Simulation summary

## gallium zinc oxide (amorphous, 2 Ga per 1 Zn), O atom (bonded to 2 Ga and 2 Zn; 2.72 Å from the defect) at an O vacancy holding two H (charge +2; as one H on metal and a hydroxyl; the missing O was bonded to 2 Ga and 1 Zn; nearest metals Ga at 1.7 Å, Zn at 2.0 Å, Ga at 2.5 Å, Zn at 2.9 Å and Ga at 3.1 Å)
HSE06 on r2SCAN geometries results
remark: such values missed their lab check; a learned potential made the glass; includes a lasting rearrangement of the glass
¹⁷O NMR quadrupolar coupling parameter C_Q: -4.29 MHz

## gallium zinc oxide (amorphous, 1 Ga per 2 Zn), O atom (bonded to 1 Ga and 2 Zn; 3.17 Å from the defect) at an O vacancy holding two H (charge +2; as one H on metal and a hydroxyl; the missing O was bonded to 1 Ga and 3 Zn; nearest metals Ga at 1.7 Å, Zn at 2.3 Å, Zn at 2.8 Å, Zn at 3.0 Å and Zn at 3.4 Å)
LAK on r2SCAN geometries results
remark: such values missed their lab check; a learned potential made the glass
¹⁷O NMR quadrupolar coupling parameter C_Q: 3.98 MHz

## amorphous mixed oxide of indium, gallium and zinc in the atomic proportions 1:1:2, O atom (bonded to 1 In, 1 Ga and 1 Zn; 3.42 Å from the defect) at an O vacancy holding one H (charge +1; as H on metal; the missing O was bonded to 1 Ga and 2 Zn; nearest metals Ga at 1.9 Å, Zn at 1.9 Å, Zn at 2.5 Å, Ga at 3.3 Å and Zn at 3.4 Å)
r2SCAN meta-GGA results
remark: such values missed their lab check; a learned potential made the glass; the sign means little, as η is near 1
¹⁷O NMR quadrupolar coupling parameter C_Q: 4.81 MHz
η_Q: 0.94

## amorphous mixed oxide of indium, gallium and zinc in the atomic proportions 1:4:1, O atom (bonded to 1 In, 1 Ga and 1 Zn; 3.51 Å from the defect) at an O vacancy (charge +2; the missing O was bonded to 2 Ga and 1 Zn; nearest metals Ga at 2.0 Å, Ga at 2.3 Å, Ga at 2.6 Å, Zn at 2.7 Å and In at 3.4 Å)
LAK on r2SCAN geometries results
remark: such values missed their lab check; a learned potential made the glass; includes a lasting rearrangement of the glass
¹⁷O NMR quadrupolar coupling parameter C_Q: -3.23 MHz